Calculations on the adsorbed product of the step O-H* + CoCp2 → O-Co(C5H5)* + CpH on OH-terminated m-HfO2(-111) (terminal OH: 2.3 nm⁻², bridging OH: 2.3 nm⁻²) (surface concentration Γ = 0.76 nm⁻²) with r2SCAN on r2SCAN+rVV10 geometries (remark: the product may have lower forms) yield a ΔE_vac (adsorbate-covered minus adsorbate-free surface) of -0.13 eV.
Calculations on interstitially incorporated H close to where the Al2O3 film meets the 4H-SiC(0001) substrate (C-face 4H-SiC(000-1)/Al2O3 interface 2, 5.1 Å on the 4H-SiC side, 1 C + 1 Si coordination for charge +1, 3 Si coordination for charge -1) with TASK (remark: one site in one model; the same calculation in HSE06 missed its lab check) yield a thermodynamic transition level ε(+1/-1) relative to the 4H-SiC valence band maximum of 1.43 eV.
Calculations on Zn on Ga's site at the As core of the perfect 60° dislocation in GaAs [F-43m] (Burgers vector 1/2⟨110⟩, line along ⟨110⟩, glide plane (111), core structure: glide set, with a 5/7 ring and a single period, one defect per 16.0 Å of line) with HSE06 on r2SCAN geometries (remark: the same calculation in r2SCAN missed its lab check in Si; includes the potential of a charged line, which depends on the cell) yield a binding energy to the dislocation in charge state -1 (positive = attractive) of 0.30 eV.
Calculations on Co [P63/mmc] (uniaxial deformation normal to the (0001) planes, Poisson effect suppressed) with GGA-PBEsol (remark: past the first instability in PBEsol) yield a true stress at 30% tensile strain of 40.5 GPa.
With LC-ωPBE-D3(BJ)/SMD//B3LYP-D4 with no outer waters, we obtain for the complexation equilibrium [Co(H2O)6]²⁺ + C7H5N2⁻ ⇌ [Co(C7H6N2)(OH)(H2O)3]⁺ + 2 H2O in water (ligand, in any protonation state: benzimidazole) (remark: the same calculation in ωB97M-V/SMD missed its lab check; the method's mean absolute error on like measurements is 10.4 log units) a log10 of the association constant at 25 °C of 13.1.
With HSE, we obtain for Be on B's site next to Si on B's site in h-BN [P63/mmc] (at the measured lattice, charge +1, spin 1/2, about C1 symmetry, nucleus: B with 3 N at 1.42 to 1.46 Å, 1.46 Å from the atom with the most spin) a ¹¹B nuclear quadrupole coupling eQV_zz/h of 3.70 MHz, an electric field gradient asymmetry parameter of 0.16, an atomic spin population (Voronoi partitioning) of -0.014 electrons, a s contribution to the site's PAW-sphere spin magnetisation of -0.004 electrons and a PAW-sphere p spin population of the atom of -0.019 electrons.
Calculations on the reaction W-O + NH3 → W-NH2 + H-O of one molecule with one W-O bond in WO3 (amorphous) (transition state of the reaction at one 1.94 Å bond chosen for a low-energy saddle point, where the W under attack has 5 O neighbours and the leaving O has 2 W, its other bond lying at 105° to this one) with r2SCAN+rVV10 (remark: a learned potential made the glass; other bonds change too; its cells are open ones, with large voids) yield a q_Bader(attacked W) of 2.97 e, a net Bader charge on the departing O of -1.06 e, a partial charge (Bader) on the molecule's N of -1.34 e and a Bader charge q(H) of the transferred atom of 0.60 e.
With PBEsol on r2SCAN geometries, we obtain for Bi on Ti's site in amorphous TiB2 (mean over sites) (remark: not checked against measurements; a learned potential made the glass) a site-substitution energy against elemental bulk Bi and Ti of 5.86 eV.
Calculations on the etch step (*Si)(*SiH)2Si• + PF5(g) → (*Si)(*SiH)2SiF + PF4(g) (the dangling bond taking F from PF5) on H-terminated Si(110) (one H per surface Si atom) (1.25 nm² surface cell) with r2SCAN+rVV10 yield a change Δp in the outward component of the cell's electric dipole moment from the starting surface to the activated complex of -0.39 e Å, a partial atomic charge (Hirshfeld) of the reacting Si in the transition structure of 0.10 e, a partial atomic charge (Hirshfeld) of the reacting P in the transition structure of 0.50 e, a partial atomic charge (Hirshfeld) of the reacting F in the transition structure of -0.11 e and a change in outward dipole moment per cell after the reaction step and removal of any gaseous product, relative to the surface before the step of -0.09 e Å.
Calculations on Mo(CH2CHCHCH2)3* + O* → Mo(CH2CHCHCH2)2(CH2CHCCH2)* + OH* on Mo(110) with rev-vdW-DF2 (remark: this method puts whole depositions too far uphill) yield a reaction energy with each species adsorbed separately of 0.94 eV.
With r²SCAN, we obtain for interstitial chlorine (Cl_i) diffusion in Ni2Si [Pnma] (highest-energy transition state for [010] diffusion, Cl with 6 Ni and 3 Si nearest neighbours, displaced host Si) a d_min(Cl-Ni) of 2.05 angstrom, a d_min(Cl-Si) of 2.07 angstrom, a Cl–vacancy distance (vacancy on the nearest ideal Si site) of 1.23 angstrom and a jump length of Cl of 1.85 angstrom.
With r²SCAN, we obtain for interstitial H in non-crystalline In-Sn oxide of metal ratio In:Sn = 1:1 (total charge -1, r(H–In)₁ = 1.84 Å, r(H–In)₂ = 2.01 Å, r(H···O) = 2.35 Å to the nearest O) (remark: a learned potential made the glass; this method's wavenumbers just missed their lab check) a harmonic ν_max of H of 1493 cm^-1 and a net atomic charge of H from Bader analysis of -0.42 e.